tetragonal CaLiIn5 (space group P4/mmm) / rSCAN / density of electronic states g(E) within roughly 0.2 eV on either side of the Fermi level: 0.450 states/eV per atom
YMnIr2Al (space group I-4m2) / DFT-HSE06 (remark: not the ground state; without LO-TO splitting) / highest optical phonon frequency at Γ: 311 cm-1
rhombohedral GeC (germanium carbide) (space group R3m) / DFT-PBEsol / volume per atom: 12 Å³/atom
tetragonal In3Al2N5 (space group I-4m2) / DFT-HSE06 / calculated minimum direct band gap: 1.536 eV; vs expt.: Al0.40In0.60N (alloy, P63mc): optical gap 2.3 eV (film, 298 K, apparent gap, high residual carrier concentration, optical transmittance)